Computed values

Measurements on ZnGeN2 (Pna21) find a band gap of 3.4 eV (direct). revPBE0 predicts that orthorhombic ZnGeN2 in Pna21 has a calculated direct gap E_g,dir of 3.990 eV.